First-principles data

crystal  symmetry  case  method  remark  result
In2TeSe  -  atomically thin sheet  DFT-LDA  -  calculated minimum direct band gap 1.030 eV
ZnMgO2  P3m1  -  GLLB-SC  doubtful  hole eff. mass (directional harmonic avg.) 0.905 m_0
AlGaN2  P3m1  -  GW (G₀W₀@PBE)  -  calculated minimum direct band gap 4.490 eV
14H-carborundum  -  under biaxial strain of +0.75% in the (10-10) plane  GFN1-xTB (tight binding)  -  elastic strain energy 1.762 meV/atom; avg. in-plane stress (+ = tension) 3.318 GPa
Sn2Ge2S7Se  P3m1  -  DFT-LDA  doubtful: it includes the strain energy of another functional's geometry  formation enthalpy -0.37 eV per atom
perovskite lanthanum lutetium oxide  -  uniaxial [001] strain of +1%  GGA-PBEsol  -  a-axis length 5.960 Å; cell parameter along the b axis 8.300 Å; lattice constant c 5.841 Å; volumetric mass density 8.319 g/cm³; average nearest-neighbor distance ⟨d_NN⟩ 2.233 Å; shortest Lu–neighbor distance in the first coordination shell 2.195 Å
SnTl2CdSb4  Cm  -  GGA-PBE  doubtful: it includes the strain energy of another functional's geometry  formation enthalpy 0.08 eV per atom
PbGe  F-43m  -  r²SCAN  -  atomic volume 32.2 Å3/atom
CdK4P2  R-3m  uniaxial [11-20] strain of -0.8%  r²SCAN  doubtful  ε_s 7.8
AlZnRe2  P4/mmm  -  PW91  -  DOS near E_F (about ±0.2 eV) 0.921 states/eV per atom; average electron speed at the Fermi level 5.360 10⁵ m/s
MoTiTe4  P-6m2  under biaxial strain of -1.5% in the (0001) plane  rev-vdW-DF2  -  a-axis length 3.582 Å; lattice constant c 14.01 Å; volumetric mass density 6.981 g/cm³; average nearest-neighbor distance ⟨d_NN⟩ 2.753 Å; shortest Mo–neighbor distance in the first coordination shell 2.744 Å; maximum first-shell bond length around molybdenum 2.744 Å
InAl5Te3Se3  -  atomically thin sheet  r²SCAN  doubtful  VBM depth below vacuum 5.56 eV
HfSnS2Se2  P3m1  -3.6% biaxial strain in the (0001) plane  SevenNet-l3i5+D3(BJ) (machine-learned potential)  -  atomic volume 22.5 Å3/atom
AuCl  -  sheet, -1% biaxial strain in its plane  SCAN  doubtful: the differences between the cells may be largely numerical noise or rounding  m_e* 3.04 m_0
glaserite-type NaK3Se2O8  P-3m1  uniaxial [1-100] strain of -1.5%  r²SCAN  -  elastic strain energy 0.633 meV/atom; σ (uniaxial, tension positive) -0.866 GPa
LaC3O6H3  R3m  -  HSE  -  calculated minimum direct band gap 6.018 eV